LDA gives the (001) surface of W2Re [Fmmm] (13.2 Å film) a workfunction of 5.22 eV.

PBEsol predicts that SnPb₅O₈ [P4₂2₁2, No. 94] has a Γ-point frequency of the computational cell's topmost phonon branch of 566.9 cm^-1 and a mixing energy relative to Pb₃O₄ and Sn₃O₄ in the P42/mbc structure of -101.8 meV atom⁻¹.

SCAN predicts that a 2D form of Si₄H (with Cl for the outermost H) has a VBM depth below vacuum of 6.03 eV.

r²SCAN predicts that Ca2MgPbGe2 [P-4m2] has a near-Fermi-level density of states (DOS, window half-width ≈ 0.4 eV) of 0.376 states/eV per atom and a mixing energy relative to CaMgGe and CaPbGe in the F4̄3m structure of 26.30 meV atom⁻¹.